* ZnCdSe2 (space group Cm): Stillinger-Weber (force field) highest Γ-point phonon frequency of the simulation cell 316.4 cm^-1
* Sn3SeTeS (space group C2): PBEsol highest Γ-point phonon frequency of the simulation cell 166.4 cm^-1